Computed values

With r2SCAN + spin-orbit coupling, we obtain for Ag2HgIBr3 [Cm] a valence-band spin splitting Δv of 28 meV, a conduction-band spin splitting of 9 meV and a linear spin-splitting coefficient of the conduction band of 0.28 eV Å. Calculations on BaB2S4 [P2_1/c, monoclinic] with r2SCAN + spin-orbit coupling yield a valence-band spin splitting Δv of 0.00 meV, an α (VB spin splitting) of 0.00 eV Å, a conduction-band spin splitting of 0.00 meV and a linear spin-splitting coefficient of the conduction band of 0.00 eV Å. With r2SCAN + spin-orbit coupling, we obtain for K4Mg3F10 [I4/mmm, tetragonal] a valence-band spin splitting Δv of 0.00 meV, an α (VB spin splitting) of 0.00 eV Å, a conduction-band spin splitting of 0.00 meV and a linear spin-splitting coefficient of the conduction band of 0.00 eV Å. Calculations on SrYIO6 [P-31c, trigonal] with r2SCAN + spin-orbit coupling yield a valence-band spin splitting Δv of 0.00 meV, an α (VB spin splitting) of 0.00 eV Å, a conduction-band spin splitting of 0.00 meV and a linear spin-splitting coefficient of the conduction band of 0.00 eV Å.